Calculated properties

Y2AuTe (space group Cmcm); r²SCAN+rVV10; Drude plasma frequency: 2.77 eV; rms Fermi velocity ⟨v_F²⟩^(1/2): 3.95 ×10⁵ m/s; product of resistivity and mean free path: 27.3 ×10⁻¹⁶ Ω m²; plasma frequency along the direction where it is lowest: 1.33 eV; ω_p,max: 4.03 eV; ρλ product along the best axis: 13.4 ×10⁻¹⁶ Ω m²
ZrPdAl (space group P-62c); DFT-r2SCAN; NN Pd–Al separation: 2.56 Å; NN Zr–Pd separation: 2.78 Å
MnPt9Sb2 (space group P4/mmm); DFT-r2SCAN; mean Bader charge on manganese atoms: 1.12 e; mean Bader charge on platinum atoms: -0.36 e; mean Bader charge on antimony atoms: 1.07 e
AgSnTeO6 (space group C2/c); DFT-r2SCAN; computed band gap: 0.61 eV
Sr2NbWO6 (space group Fm-3m); r²SCAN+U; V_zz(Sr): -0.026 ×10²¹ V/m²; asymmetry parameter of the electric field gradient at Sr: 0.00; magnitude of e²qQ/h at the Sr site: 0.190 MHz; highest zero-field quadrupole resonance frequency of the Sr nuclei: 0.032 MHz; V_zz(Nb): -0.44 ×10²¹ V/m²; asymmetry parameter of the electric field gradient at Nb: 0.00
K2NaAcCl6 (space group P21/c); r²SCAN+rVV10; ΔH_f: -2.48 eV atom⁻¹
Ba2SrNpO6 (space group P21/c); r²SCAN+U; NN Np–O separation: 2.07 Å; NN Sr–O separation: 2.46 Å; NN Ba–O separation: 2.67 Å
SrCa2Zn3 (space group P4/mmm); DFT-r2SCAN; reflectance dip wavelength: 690 nm; dip reflectivity R_dip: 52 %